bare (0001) face of beta-Si3N4, N atom (in C6H18N3Si; bonded to 2 C and Si, and to Si of the surface; N-C 1.49 to 1.50 Å, N-Si 2.02 Å, N-surface Si 1.81 Å) of reacted SiH(NMe2)3 (split into C6H18N3Si (on N and Si) and H (on N)), surface concentration Γ = 0.67 nm⁻² / r2SCAN on r2SCAN+rVV10 geometries (remark: the surface is metastable, as it has a lower form; other products may be lower) / Bader charge of N (ground state): -1.60 e / Bader charge of N (with the core hole, counting its charge): -1.38 e / adsorbate's gain of Bader electrons with the core hole (which overstates the charge transfer): 0.21
elementary step NbF5* → NbF4* + F* on NbSi2(10-12) (Si termination) with N(CH3)2 pre-adsorbed at 3.3 per nm², A = 1.53 nm² / harmonic transition-state theory on r2SCAN+rVV10//rev-vdW-DF2 (remark: the same calculation in rev-vdW-DF2 missed its lab check on clean surfaces' barriers; the surface itself rearranges; the search may have missed a lower arrangement of the layer; may be too fast, as any rise to the separated fragments isn't counted) / log10 of the reaction probability per collision from the gas (300 °C, if the layer doesn't block it): 0.0
(Si, Sn) co-doped monoclinic HfO2 (P21/c) with 6.25% Si and 6.25% Sn on the cation sites, zero external stress, random alloy modelled by one Hf28Si2Sn2O64 SQS / r2SCAN+rVV10 / mean static permittivity (at fixed strain): 17.4 / lowest principal static permittivity (at fixed strain): 14.5 / middle principal static permittivity (at fixed strain): 17.4 / highest principal static permittivity (at fixed strain): 20.4
reaction SiH3N(CH3)2* → N(CH3)2* + SiH3* on Co/Si-terminated CoSi(100) precovered with 2.6 acac per nm², 1.56 nm² cell, acac: acetylacetonate / harmonic transition-state theory on rev-vdW-DF2 (remark: this method missed its lab check on clean surfaces' barriers; it may split as it lands; only an estimate, as no saddle converged; may be too fast, as any rise to the separated fragments isn't counted) / log10 of the forward rate constant in s⁻¹ (200 °C): -5.2 / log10 of the forward rate constant in s⁻¹ (300 °C): -2.6 / log10 of the forward rate constant in s⁻¹ (400 °C): -0.7
the gas-phase dissociative ionization e⁻ + SiEt(NMe2) → SiEt + NMe2⁺ (rearranged) + 2 e⁻ / PBE0-D3(BJ)//ωB97X-D3(BJ) (remark: not checked against measurements) / thermochemical threshold energy at 0 K: 9.73 eV
CH3CH2OH(a) → CH3CH2O(a) + H(a) on the Mo(110) surface with a preadsorbed iodine density of 5.3 atoms/nm², A = 1.12 nm² / harmonic transition-state theory on optB88-vdW//rev-vdW-DF2 (remark: the same calculation in rev-vdW-DF2 missed its lab check on clean surfaces' barriers; the layer rearranges into a higher form than its reference, and a lower one may exist; any barrier to entering the layer is left out) / log10 of the reaction probability per collision from the gas (300 °C, if the layer doesn't block it): -0.4
amorphous indium-gallium oxide (1:5 In:Ga), O atom (bonded to 3 Ga; 2.26 Å from the defect) at interstitial H (charge -1; as a hydroxyl; nearest metals Ga at 2.2 Å, Ga at 2.3 Å, Ga at 2.3 Å, Ga at 2.6 Å and Ga at 2.7 Å) / r2SCAN (remark: such values missed their lab check; a learned potential made the glass; metals trap two of the electrons, and in HSE06 such forms are almost never as stable as charge +1; includes a lasting rearrangement of the glass) / quadrupole coupling C_Q of ¹⁷O: 5.06 MHz / field-gradient asymmetry η: 0.50
anatase TiO2, vanadium at the Ti position, charge state +2, total spin 1/2, approximate point group C1 / r2SCAN on HSE06 geometries (remark: a lower, rearranged state exists) / net spin on all the O atoms: 1.08 electrons / net spin on all the Ti atoms: -0.05 electrons / net spin on all the V atoms: -0.03 electrons
low quartz (SiO2), B–Li defect pair (B_Si–Li_i), charge -1, spin 1/2, about C1 symmetry, nucleus: O with 2 Si at 1.60 to 1.66 Å, 1.66 Å from the atom with the most spin / r2SCAN on HSE06 geometries (remark: this charge is never the stable one) / quadrupole coupling eQVzz/h of ¹⁷O: -5.25 MHz / net spin on the atom (in its Voronoi cell): 0.015 electrons
Si0.5Ge0.5(100)-(2×1), with one Cl on each dimer atom, etch step Cl2(g) → Cl (held as an anion, near the surface but with no covalent bond to it) + Cl (on its neighbour Si and a further Ge), with the surface's Si-Ge parted (the first reaction of Cl2 near the Si-Si back bond of (*Ge)(*Si)SiCl2; once the site has reacted with 1 Cl2), 1.22 nm² cell / HSE06-D3(BJ)//r2SCAN+rVV10 with a ωB97M-V cluster correction (remark: not checked against measurements; includes the strain of a crowded layer; one random arrangement of the alloy) / adsorption energy before reaction (negative if bound): -0.21 eV / reaction energy (from the separated reactants to the product): 0.70 eV
amorphous In-Ga-Zn oxide (In:Ga:Zn = 2:1:2), In atom (neighbours O at 2.11, 2.14, 2.25, 2.30 and 2.47 Å; H at 1.84 Å; nearest metal In at 3.15 Å; 1.84 Å from the defect) at an O vacancy with one H 2.1 Å away (charge -1; as H on metal; the missing O was bonded to 3 In and 1 Zn; the metals nearest to the vacant site are Zn at 1.7 Å, In at 1.7 Å, In at 2.1 Å, In at 2.6 Å and Zn at 3.6 Å) / HSE06 ΔSCF on r2SCAN geometries (remark: not checked against measurements; a learned potential made the glass; it may ionize in a larger cell; metals trap two of the electrons, and in HSE06 such forms are almost never as stable as charge +1; without the cell's charged background, about 0.2 eV higher per unit of positive charge) / core-level In 3d binding-energy shift (relative to its element's mean in the defect-free film): -0.31 eV
ZrSiO4 (I41/amd), P on Si's site next to interstitial H, in its lowest form at each charge / r2SCAN (remark: not checked against measurements) / lowest principal value of the elastic dipole (positive if it expands the crystal) (charge -2, Fermi level at the valence band top): 5.1 eV / middle principal value of the elastic dipole (positive if it expands the crystal) (charge -2, Fermi level at the valence band top): 8.2 eV / highest principal value of the elastic dipole (positive if it expands the crystal) (charge -2, Fermi level at the valence band top): 26.9 eV
GaAs, B–Te defect pair (B_Ga–Te_As), charge +1, atom: B with 3 As at 2.15 Å and 1 Te at 2.39 Å, part of the defect / HSE06 ΔSCF on r2SCAN geometries (remark: such values missed their lab check, which had only other elements; one k-point can split like atoms by about 0.3 eV) / core-level B 1s binding-energy shift (relative to B on Ga's site at charge 0): 0.48 eV
4H-SiC, vanadium at the Si position complexed with the Si vacancy, at the h site of Si and the k site of Si, spin moment 2 μB in charge state -1 and 1 μB in charge state -2 / DD-r2SCAN (remark: the spin is unsure; a lower electronic state was found; such values missed their lab check) / relaxation energy (charge -1, from the geometry of charge -2): 0.38 eV / Huang Rhys factor (charge -1, from the geometry of charge -2): 8.4 / effective phonon energy (charge -1, along the -1/-2 configuration coordinate): 38 meV / relaxation energy (charge -2, from the geometry of charge -1): 0.44 eV / Huang Rhys factor (charge -2, from the geometry of charge -1): 8.3 / effective phonon energy (charge -2, along the -1/-2 configuration coordinate): 46 meV
HfO2, antipolar o-phase (Pbca), La on 6.25% of cation sites, 1.56% of O sites vacant for charge compensation and another 3.12% of O sites vacant without compensation, zero external stress, random alloy modelled by one Hf30La2O61 SQS / r2SCAN+rVV10 / effective coordination number of La: 6.1 / mean bond length of La: 2.413 Å / effective coordination number of Hf: 6.5 / mean bond length of Hf: 2.130 Å / effective coordination number of O: 3.3 / mean bond length of O: 2.133 Å
wurtzite-type Al0.67Sc0.33N(0001) capacitor with Ti-terminated TiN(111) electrodes at zero bias, 8 cation planes thick, ordered alloy with zigzag chains of the rarer cation, rock-salt TiN strained to fit the film, abrupt single-domain model, with Mo in place of the metal of the electrode's first plane at its top interface, at the bottom electrode / PBEsol on r2SCAN+rVV10 geometries (remark: the same calculation in r2SCAN+rVV10 missed its lab check; the electrode is strained by up to 5.6%; an electrode reconstructed; includes any change in the interface's bonding) / change in the electron barrier on polarization switching (pointing away from the electrode minus toward it): -0.91 eV